First-principles data

Compound, Case, Theory, Remark, Isotropic ¹⁹⁵Pt hyperfine coupling a [MHz]
2H-aluminum nitride, "substitutional Pt impurity at the Al site (Pt_Al), charge -2, spin 1/2, about C1 symmetry, nucleus: Pt with 3 N at 2.06 to 2.18 Å, part of the defect and with the most spin", HSE06 hybrid DFT, "transition-metal guests' couplings missed their lab check; much of the isotropic part may be the PAW potential's error; the orbital term is left out, and may be large", -866